Calculated properties

Task: estimate the ωB97X-D3(BJ) result for the gas-phase addition W((CH3)3CN)2(N(CH3)2)2 + SiH2Cl2 → W(SiH2ClNC(CH3)3)((CH3)3CN)(N(CH3)2)2Cl.
Answer: net atomic charge of W in the product from Hirshfeld population analysis 0.67 e and net atomic charge of Si in the product from Hirshfeld population analysis 0.34 e

Task: estimate the transition-state theory with Eckart tunneling on ωB97M-V//ωB97X-D3(BJ) result for the gas-phase ligand exchange IrHF5 + AlH3 → IrH2F4 + AlH2F (remark: not checked against measurements; in ωB97M-V at 300 °C it's limited by collisions, so only an upper bound; needs a change of spin, so may be far slower; overstated, as the saddle lies below the reactants; a path in another spin may be far faster; strong spin-orbit coupling is left out).
Answer: log10 of the high-pressure-limit rate constant (cm³ molecule⁻¹ s⁻¹) at 100 °C on the quartet surface -9.4, log10 of the high-pressure-limit rate constant (cm³ molecule⁻¹ s⁻¹) at 200 °C on the quartet surface -9.3, log10 of the high-pressure-limit rate constant (cm³ molecule⁻¹ s⁻¹) at 300 °C on the quartet surface -9.3 and log10 of the high-pressure-limit rate constant (cm³ molecule⁻¹ s⁻¹) at 400 °C on the quartet surface -9.2

Task: estimate the r²SCAN on r²SCAN+rVV10 geometries result for a surface O atom (bonded to 3 Hf, and to In of the adsorbate; 3.2 Å below the adsorbate-free surface's top heavy atom) beside intact adsorbed InMe3 on amorphous HfO₂ surface at a coverage of 6.7 F atoms per nm² (coverage = 0.84/nm2) (remark: one small patch, and a learned potential made the glass; the surface is metastable, as it has a lower form).
Answer: net Bader charge of the oxygen atom in the ground state -1.35 e and Bader charge on core-ionised O, counting the hole's positive charge -0.83 e

Q: What does rev-vdW-DF2//r²SCAN+rVV10 give for the reaction O-H* + TiCl4 → O-TiCl3* + HCl (first ligand exchange) on hydroxylated hexagonal La2O3(0001), with 10.0 OH per nm² (1.20 nm² cell) (remark: r2SCAN+rVV10 missed its lab check on barriers; the products lie above the transition state; the saddle covers only part of the step)?
A: The ΔE‡ measured from the infinitely separated reactants is -2.43 eV.

Task: estimate the r2SCAN meta-GGA result for an O atom (bonded to 1 In, 1 Ga and 1 Zn; to 1 In, 1 Ga and 2 Zn without the defect; 2.48 Å from the defect) at an O vacancy (charge 0; the missing O was bonded to 2 In and 2 Zn; nearest metals Zn at 1.4 Å, In at 1.8 Å, Zn at 2.3 Å, In at 3.1 Å and Zn at 3.2 Å) in amorphous InGaZnO_x (In/Ga/Zn molar ratio 1/3/2) (remark: not checked against measurements; a learned potential made the glass; with the core hole its sign may differ).
Answer: O 1s binding energy shift without final-state effects, relative to the O average in the defect-free film 0.07 eV and O 1s binding energy shift in the initial-state approximation, relative to the same atom without the defect 0.00 eV

Q: What does HSE06 hybrid DFT give for Cd on Ga's site next to a vacancy of Ga in wurtzite GaN [P63mc] (net spin 2 μB at charge -2 and 1 μB at charge -3) (remark: the pair isn't bound at some charges; such energies were too low in their lab check)?
A: The Eem for electron capture at q = -2 (vertical, if radiative) is 0.47 eV, the vertical absorption energy for exciting an electron from the defect at charge -3 to the conduction band is 1.63 eV, the vertical PL energy, valence band hole captured by the defect at q = -3 is 1.58 eV and the E_opt (vertical), hole photoionization to the valence band from charge -2 is 2.75 eV.

Task: estimate the DFT (PBEsol) result for interfacial diffusion of Cl at the Mo(110)/TaN(0001) coincidence interface with Ta-terminated WC-type TaN (surface cell ratio 15:14, misorientation 0.4°, ε1 = 1.4% and ε2 = -0.7% in TaN) (remark: the same calculation in r2SCAN missed its lab check; an idealized interface).
Answer: Em(Cl_i) along [1̄11], interstitial or interstitialcy 2.61 eV and Em(Cl_i) along [11̄2], interstitial or interstitialcy 2.46 eV

Q: What does r²SCAN+rVV10//rev-vdW-DF2 give for the dissociation of MoP(PF₃)* into MoP* and PF₃* on Mo/N-terminated β-Mo₂N(001) (remark: the same calculation in rev-vdW-DF2 missed its lab check; an earlier saddle may be higher; further bonds break past the saddle)?
A: The activation energy from the adsorbed reactant is 0.52 eV.

Task: estimate the PBEsol ΔSCF on r²SCAN+rVV10 geometries result for a surface As atom (bonded to 3 Ga, and to Al of the adsorbate; 0.2 Å below the adsorbate-free surface's top heavy atom) beside intact adsorbed AlEt3 on bare GaAs(110) surface (coverage = 0.74/nm2) (remark: its lab check passed, but had no case like this; partly dissociated, with a bond stretched by over 18%; its calibration, in a metal, may not carry over).
Answer: binding energy Eb of the arsenic 3d5/2 level with respect to the vacuum level of the surface without adsorbates (calibrated to one measured line) 45.96 eV

Task: estimate the ωB97X-D3(BJ) result for the reactant complex of the gas-phase reaction MoCp2 + Si(OH)(OSiH3)3 → MoH(OSi(OSiH3)3)Cp2 (triplet; second reactant: a molecular model of a lone silanol; surface modeled: silica).
Answer: entropy with respect to the infinitely separated reactants (298 K, 1 bar) -187.8 J/(mol K), sum of Hirshfeld atomic charges Σq over the fragment from reactant 1 0.10 e and Nα − Nβ on the first reactant fragment 1.95

Task: estimate the r²SCAN+rVV10 result for the reaction Ga* + 3 F* + 3 NH3(g) → Ga vacancy + Ga(NH2)3(g) + 3 HF(g) at a top Ga atom (originally bonded to 5 F) on 5-fold site on the GaF₃(011̄2) surface (2.01 nm² slab cell) (remark: this method missed its lab check on which materials etch).
Answer: overall reaction energy, normalized per atom removed 6.20 eV

Q: What does r2SCAN meta-GGA give for Gd on the B site in Al₇BN₈ [Cm] (atomically ordered alloy) (remark: may be far off, from a poor partition)?
A: The net atomic charge of Gd from Bader analysis, defect charge state 0 is 1.90 e.

Task: estimate the rev-vdW-DF2//r²SCAN+rVV10 result for the etch step (*Si)2(*SiCl)SnCl + Cl2(g) → (*Si)2SnCl2 + *SiCl2 (Cl2 breaking the Sn-Si dimer bond; Sn in place of the reacting Si atom) on Si(100)-(2×1), with one Cl on each dimer atom (1.18 nm² cell) (remark: not checked against measurements).
Answer: adsorption energy ΔE_ads of the unreacted species (more negative = more strongly bound) -0.25 eV and ΔE_rxn (separated reactants → product, best site found) -1.89 eV

Q: What does r2SCAN meta-GGA give for the Al interstitial in 4H-SiC (4H, q = +1)?
A: The nearest-neighbor Al–C distance is 1.84 Å, the spring constant for stretching between aluminum and the closest carbon atom is 16.9 eV/Å², the d(Al–C) for the 2nd closest C atom is 1.87 Å, the Al–C stretching force constant for the 2nd nearest C atom is 14.2 eV/Å², the d(Al–C) for the 3rd–4th nearest C atoms is 1.97 Å and the Al–C stretching force constant for the 3rd to 4th nearest C atoms is 7.1 eV/Å².

Q: What does HSE06 ΔSCF give for a Si atom (bonded to 1 H at 1.55 Å, 1 O at 1.73 Å and 3 Si at 2.41 to 2.46 Å; bonded to the added H; 0.6 Å into the Si from the interface) at interstitial H (charge -1; 0.3 Å into the Si from the interface) in a stack of SiO2 on Si(110) (remark: atoms' shifts narrowly missed their lab check; one small model of the interface; the frozen core made Si's shifts 12% too large in test molecules)?
A: The XPS binding-energy shift of Si 2p from the same atom's defect-free value is -0.86 eV.

Q: What does G0W0@ωB97X-D3(BJ)//ωB97X-D3(BJ) give for gaseous WOCl4(thf) (name: tetrachlorooxo(tetrahydrofuran)tungsten) (remark: not checked against measurements)?
A: The binding energy of occupied level 19, counted from the highest, with levels of like energy grouped is 18.0 eV, the binding energy of occupied level 20, counted from the highest, with levels of like energy grouped is 18.0 eV, the binding energy of occupied level 21, counted from the highest, with levels of like energy grouped is 20.6 eV, the binding energy of occupied level 22, counted from the highest, with levels of like energy grouped is 20.6 eV, the binding energy of occupied level 23, counted from the highest, with levels of like energy grouped is 24.6 eV and the binding energy of occupied level 24, counted from the highest, with levels of like energy grouped is 24.6 eV.